Calculated properties

A neutral Co vacancy in CoNiSi4 (P4/mmm) (24-atom cell, from the pure elements) was studied in PET-OMat-S (machine-learned potential), where its E$_{f}$ equals 2.96 eV. Within DFT-r2SCAN, a neutral selenium vacancy in ThOSe (P4/nmm) (supercell size: 24 atoms, reference: pure elements) is found to have an E$_{f}$ of 4.30 eV. A neutral Al vacancy (next to 10 Al and 2 Mo) in MoAl5 (P-1) (36-atom cell, Mo-rich) was studied in DFT-PBEsol (remark: doubtful: it includes the strain energy of another functional's geometry), where its E$_{f}$ equals 0.97 eV. Within PET-OMAD-S (machine-learned potential), a neutral hafnium vacancy in HfTiN$_{2}$ (hafnium titanium nitride) (Pmmn) (supercell size: 32 atoms, reference: pure elements) is found to have an E$_{f}$ of 3.04 eV. Within SevenNet-l3i5 (machine-learned potential), a neutral germanium vacancy (site 2 of 5) in SnGe$_{7}$ (tin germanide) (Amm2) (32-atom cell, Sn-rich growth conditions) is found to have an E$_{f}$ of 1.25 eV. Within r2SCAN+rVV10, a neutral oxygen vacancy (next to 1 Ge, 1 Hf and 1 Si) in HfGe$_{2}$SiO$_{8}$ (P2) (supercell size: 24 atoms, reference: pure elements) (remark: doubtful: it includes the strain energy of another functional's geometry) is found to have an E$_{f}$ of 6.11 eV. A neutral Te-on-In antisite in AgInTe2 (I-42d) (32-atom cell, from the pure elements) was studied in DFT-r2SCAN (remark: doubtful), where its E$_{f}$ equals 2.86 eV. Within PET-OMat-S (machine-learned potential), a neutral sulfur vacancy in galena (PbS) (32-atom cell, S-rich growth conditions) is found to have an E$_{f}$ of 2.18 eV. A neutral silicon-on-germanium antisite defect in GeSi$_{2}$N$_{4}$ (Cc) (supercell size: 28 atoms, reference: pure elements) was studied in DFT-PBEsol, where its E$_{f}$ equals -2.44 eV. Neutral copper at an interstitial site in cubic AlAs (54-atom cell, As-rich growth conditions) was studied in DFT-PBE (remark: doubtful), where its E$_{f}$ equals 1.80 eV. Within DFT-PBEsol, a neutral zinc-on-cadmium antisite defect (site 3 of 3) in MgCd$_{3}$Zn$_{2}$O$_{6}$ (magnesium cadmium zinc oxide) (P3m1) (supercell size: 48 atoms, reference: pure elements) is found to have an E$_{f}$ of -1.08 eV. A neutral zirconium-on-titanium antisite defect (site 2 of 2) in HfZrTi$_{2}$O$_{8}$ (hafnium zirconium titanium oxide) (P2) (supercell size: 24 atoms, reference: pure elements) was studied in DFT-PBE (remark: doubtful: it includes the strain energy of another functional's geometry), where its E$_{f}$ equals -1.03 eV. Within PBE+D3(BJ), neutral copper at an interstitial site in 1T-PtSSe (supercell size: 27 atoms, reference: pure elements) is found to have an E$_{f}$ of 1.47 eV. A neutral oxygen interstitial in Ga$_{3}$PO$_{7}$ (R3m) (supercell size: 33 atoms, reference: pure elements) was studied in DFT-PBE (remark: doubtful: it includes the strain energy of another functional's geometry), where its E$_{f}$ equals 2.52 eV. A neutral As vacancy in In2PAs (P-4m2) (32-atom cell, from the pure elements) was studied in DFT-PBEsol (remark: doubtful), where its E$_{f}$ equals 2.40 eV. Within PET-OMAD-S (machine-learned potential), a neutral W vacancy in WAl5 (P6322) (36-atom cell, Al-rich) is found to have an E$_{f}$ of 1.62 eV. Within DFT-r2SCAN, a neutral bromine vacancy in Na$_{6}$O$_{2}$BrCl (Fm$\bar{3}$m) (supercell size: 40 atoms, reference: pure elements) is found to have an E$_{f}$ of 4.53 eV. Within DFT-PBE, a neutral aluminum vacancy in Al-Cu compound AlCu (P4/mmm) ((001) biaxial strain ε = +1.5%, 32-atom cell, Cu-rich limit) (remark: doubtful: it includes the strain energy of another functional's geometry) is found to have an E$_{f}$ of -0.13 eV. Within PET-OMat-S (machine-learned potential), a neutral Ag vacancy in TiAgAl2 (P4/mmm) (32-atom cell, from the pure elements) is found to have an E$_{f}$ of 0.51 eV. A neutral W vacancy (next to 8 W) in NbW4 (I4/mmm) (25-atom cell, W-rich) was studied in DFT-PBEsol, where its E$_{f}$ equals 4.38 eV. A neutral bismuth vacancy in half-Heusler LiMgBi (supercell size: 24 atoms, reference: pure elements) was studied in WC (remark: doubtful: it includes the strain energy of another functional's geometry), where its E$_{f}$ equals 2.79 eV. Within DFT-PBE, a neutral tellurium vacancy in a sheet of MoSeTe (supercell size: 36 atoms, reference: pure elements) (remark: doubtful: it includes the strain energy of another functional's geometry) is found to have an E$_{f}$ of 1.62 eV. Within DFT-r2SCAN, a neutral carbon interstitial in LuRu$_{3}$C (lutetium ruthenium carbide) (Cmmm) (biaxial ε$_{∥}$ = +2.4%, (110) plane in the ordered lattice's basis, cell size 30 atoms, μ$_{i}$ at pure-element values) (remark: doubtful: it includes the strain energy of another functional's geometry) is found to have an E$_{f}$ of 0.33 eV. A neutral Mn vacancy in TiMn2B6 (R-3m) (36-atom cell, from the pure elements) was studied in DFT-PBE, where its E$_{f}$ equals 1.26 eV.